aqueous-phase rupture of the Si–O linkage by the HF2⁻ ion in tin silicate modeled as the cluster Si(OH)3-OSn(OH)3 (associative pathway, 3 additional explicit waters, etchant concentration 1 mol/L) was studied in ωB97M-V/SMD//B3LYP-D4 (remark: this method missed its lab check; in ωB97M-V/SMD it lies below a neighboring minimum, so is no barrier from that side; includes the metal's uptake of water; the metal may hold too few waters; forms with a further bridge, which can be much lower, were left out), where its Gibbs free energy of the second transition state (H transfer) relative to the separated reactants at 25 °C equals -22.4 kJ mol⁻¹.